Computed values

Pr3Co3Ga [Cmcm, No. 63] / GGA-PBE / lattice parameter along the a axis 4.253 Å / b 10.35 Å / cell length c 13.26 Å
SnSi5C6 [Cm, No. 8], (001) in-plane biaxial strain of +1.2% / GGA-PBEsol / lattice parameter along the a axis 16.64 Å / b 3.196 Å / cell length c 5.456 Å / density 4.035 g/cm³ / average distance from each atom to its closest neighbor 1.906 Å / shortest Si–neighbor distance in the first coordination shell 1.836 Å
ordered K0.5Na1.5Ga3 [I4mm, No. 107], at 3 gigapascals / r²SCAN / lattice parameter along the a axis 5.839 Å / cell length c 13.10 Å / density 3.916 g/cm³ / average distance from each atom to its closest neighbor 2.694 Å / shortest Na–neighbor distance in the first coordination shell 2.920 Å / longest Na bond length in the first coordination shell 3.543 Å
MgZn2O3 [I-4m2, No. 119] / GGA-PBEsol / lattice parameter along the a axis 3.242 Å / cell length c 13.52 Å / density 4.744 g/cm³ / average distance from each atom to its closest neighbor 1.972 Å / shortest Zn–neighbor distance in the first coordination shell 1.977 Å / longest Zn bond length in the first coordination shell 1.980 Å